1. In2AlN3 in #164, +3% shear, axes [0001] and [11-20]: GGA-PBEsol mean distance to the nearest neighbour 2.175 Å, shortest distance from N to its first shell of neighbours 2.102 Å, longest distance from N to its first shell of neighbours 2.340 Å
2. CaCd2As2 in #164, cell parameters taken from CaCd2Sb2: GGA-PBEsol mean distance to the nearest neighbour 2.909 Å, mean distance from the As site to its 7 nearest neighbours 3.019 Å
3. rock-salt tantalum monocarbide, uniaxially strained by +3.6% along [001], zero transverse strain: GGA-PBEsol mean distance to the nearest neighbour 2.220 Å, shortest distance from Ta to its first shell of neighbours 2.220 Å, longest distance from Ta to its first shell of neighbours 2.300 Å
4. CsAu (cesium auride) in #221, +1% biaxial strain parallel to (001), zero out-of-plane strain: GGA-PBEsol mean distance to the nearest neighbour 3.616 Å, shortest distance from Cs to its first shell of neighbours 3.616 Å, longest distance from Cs to its first shell of neighbours 3.616 Å
5. MgGeN2 (magnesium germanium nitride) in #156, +1.5% biaxial strain parallel to (0001), zero out-of-plane strain: GGA-PBEsol mean distance to the nearest neighbour 1.890 Å, shortest distance from Mg to its first shell of neighbours 2.007 Å, longest distance from Mg to its first shell of neighbours 2.169 Å
6. Ba2InVO6 in Fm-3m, on the lattice of Ba2InTaO6: r²SCAN mean distance to the nearest neighbour 2.161 Å, mean distance from the V site to its 6 nearest neighbours 1.928 Å
7. calcite-type scandium borate in #167, cell parameters taken from InBO3: GGA-PBEsol mean distance to the nearest neighbour 1.549 Å, mean distance from the Sc site to its 6 nearest neighbours 2.166 Å
8. rock-salt zirconium mononitride in #225, +1.5% shear, axes [110] and [001]: GGA-PBEsol mean distance to the nearest neighbour 2.276 Å, shortest distance from N to its first shell of neighbours 2.276 Å, longest distance from N to its first shell of neighbours 2.276 Å
9. TaZr2TiN4 in #123, cell parameters taken from HfZr2TiN4: GGA-PBEsol mean distance to the nearest neighbour 2.236 Å, mean distance from the Ta site to its 6 nearest neighbours 2.236 Å
10. InAl2As2Sb in I-4m2, on the lattice of InAl2P2Sb: GGA-PBEsol mean distance to the nearest neighbour 2.479 Å, mean distance from the As site to its 4 nearest neighbours 2.501 Å
11. Si2GeSn in #115, -1.5% biaxial strain parallel to (001), zero out-of-plane strain: r²SCAN mean distance to the nearest neighbour 2.448 Å, shortest distance from Si to its first shell of neighbours 2.416 Å, longest distance from Si to its first shell of neighbours 2.545 Å
12. MgO (magnesia) in #225, +4.5% shear, axes [110] and [001]: GGA-PBEsol mean distance to the nearest neighbour 2.108 Å, shortest distance from Mg to its first shell of neighbours 2.108 Å, longest distance from Mg to its first shell of neighbours 2.109 Å
13. PtP2 (platinum diphosphide) in #205, cell parameters taken from NiP2: GGA-PBEsol mean distance to the nearest neighbour 2.147 Å, mean distance from the Pt site to its 6 nearest neighbours 2.263 Å
14. orthorhombic silicon disulfide in #72, +2.4% biaxial strain parallel to (100), zero out-of-plane strain: PBE+D3(BJ) mean distance to the nearest neighbour 2.152 Å, shortest distance from S to its first shell of neighbours 2.152 Å, longest distance from S to its first shell of neighbours 2.152 Å
15. rock-salt magnesium selenide in #225, +5.4% shear, axes [110] and [001]: GGA-PBEsol mean distance to the nearest neighbour 2.725 Å, shortest distance from Se to its first shell of neighbours 2.725 Å, longest distance from Se to its first shell of neighbours 2.726 Å
16. ScGaAlN3 in #107, +3% shear, axes [110] and [001]: GGA-PBEsol mean distance to the nearest neighbour 2.029 Å, shortest distance from Sc to its first shell of neighbours 2.157 Å, longest distance from Sc to its first shell of neighbours 2.193 Å